DFT results

wurtzite GaN (space group P6_3mc), Cu_{Ga}, charge +1, spin 3/2, about C3v symmetry, nucleus: Ga with 4 N at 1.94 to 1.96 Å, 6.37 Å from the atom with the most spin, mean of 6 alike
functional: PBEsol on HSE06 geometries
remark: the isotropic part lacks core polarization
gallium-69 contact hyperfine constant: -2.40 MHz
Ga-69 dipolar hyperfine constant A_dip (A∥ = A_iso + 2A_dip): 0.38 MHz